Simulation summary

low-density a-InGaZnO4 (ρ = 5.53 g/cm³), O atom (bonded to 2 In and 2 Zn at 2.04 to 2.21 Å), no defects, quench #2 by HSE06 on r²SCAN geometries (remark: such values missed their lab check; a learned potential made the glass) -> quadrupole coupling C_Q of ¹⁷O 0.99 MHz